Calculated properties

compound  symmetry  system  theory  remark  result
NdPd2Si2  I4/mmm  (001) surface, ending in half a plane of Nd over Si  r2SCAN meta-GGA  -  Nd surface-atom displacement along the outward normal, referenced to the slab center -0.26 Å
AlN  -  C on the N site next to Ge on the Al site  HSE06 hybrid DFT  C_N(+5) may not be converged  complex binding energy (positive if bound) for Fermi energy at the valence band edge -0.96 eV